Within r2SCAN-L, a neutral Si vacancy (site 2 of 2) in Sn3Ge3Si2 (R3m) (32-atom cell) (remark: doubtful: a label or description may not fit the structure that was computed) is found to have a density of states within about 0.4 eV of the Fermi energy of 0.235 states/eV per atom.
Within TM, a neutral Hf self-interstitial in hexagonal Hf<sub>5</sub>In<sub>3</sub> (P6<sub>3</sub>/mcm, #193) (32-atom cell) is found to have a density of states within about 0.4 eV of the Fermi energy of 0.898 states/eV per atom.